DFT results

| formula | space group | theory | ΔHf [eV/atom] | experiment |
|---|---|---|---|---|
| BiCe4IO4 | P4/mmm | r²SCAN+rVV10 | -2.97 | - |
| wolframite-type FeMoO4 | P2/c | DFT-r2SCAN | -1.92 | FeMoO4 (phase not stated): formation enthalpy -257 kcal/mol, or -1.86 eV/atom (298 K) |